Calculated properties

Br migration by the interstitial mechanism in diamond cubic Si in Fd-3m (path: the lowest for long-range travel, charge +1) was studied in PBEsol (remark: a change of spin could lower the barrier; a rival form or path lies close; the same calculation in r2SCAN missed its lab check), where its migration volume (positive if pressure raises the barrier) equals 2.7 Å³, its slope of the migration barrier with tensile biaxial strain in the (001) plane (minimum over orientations) equals -67 meV/%, its slope of the migration barrier with tensile biaxial strain in the (001) plane (maximum over orientations) equals 78 meV/%, its slope of the migration barrier with tensile strain under uniaxial stress along [110] (minimum over orientations) equals -31 meV/% and its slope of the migration barrier with tensile strain under uniaxial stress along [110] (maximum over orientations) equals 67 meV/%.
Sc on Rh's site at the intrinsic stacking fault on (111) in rhodium metal (Rh) in Fm-3m was studied in PBEsol on r²SCAN geometries (remark: not checked against measurements), where its segregation energy (on the site nearest the fault plane, negative if bound) equals -0.212 eV.
Within PBEsol on rescaled r²SCAN geometries, a free-standing 1.31 nm thick (100) film of CoSi in P213 (24 atomic layers, both faces Co/Si-terminated and cut 0.87 Å above the next Co/Si layer, 300 K, current along the more conductive in-plane <100> axis) (remark: not checked against measurements; functionals differ widely on its moments) is found to have a ballistic conductance per width of 4.85 G₀/nm, a ballistic conductance per cross-sectional area of 0.286 ×10¹⁵ S/m², a ratio to the bulk's ballistic conductance per area of 3.78 and a ratio to the bulk's conductivity (at the same constant relaxation time) of 3.18.
The reaction O-[C5H13O2Si]* + RuCp2 → O-Ru(C5H5)* + [C5H13O2Si]C5H5 (RuCp2 = bis(cyclopentadienyl)ruthenium) at a full inhibitor layer of trimethoxy(propyl)silane (bound by Si(nPr)(OMe)3 + H* → SiC5H13O2* + CH4O; 2.8 per nm²), less one molecule per cell, on amorphous SiO2 surface with an OH density of 4.1 nm⁻² (1.45 nm² cell) was studied in r²SCAN+rVV10 (remark: not checked against measurements; a higher saddle may lie on the way; from a constrained structure, not a true saddle; one patch of a glass that a learned potential made; the slab has a lower form), where its transition-state energy (relative to the separated reactants) equals 3.06 eV and its activation barrier (from the adsorbed state) equals 3.79 eV.